First-principles data

diamond cubic Si (Fd-3m), B on Si's site next to Zn on Si's site, charge 0, spin 1/2, about Cs symmetry, nucleus: Si with 3 Si at 2.33 to 2.36 Å and 1 Zn at 2.34 Å, 4.02 Å from the atom with the most spin by r2SCAN on HSE06 geometries (remark: the ground state is unsure; probably depends on the cell's size; rough, as it's sensitive to the k-mesh; the isotropic part lacks core polarization) -> isotropic ²⁹Si hyperfine coupling a 9.40 MHz, axial ²⁹Si hyperfine coupling b (A∥ = a + 2b) -1.55 MHz